compound  space group  method  mean Bader charge (Hf) [e]  mean Bader charge (Zr) [e]  mean Bader charge (In) [e]
HfZr5In4  P4/mmm  DFT-r2SCAN  0.12  0.68  -0.89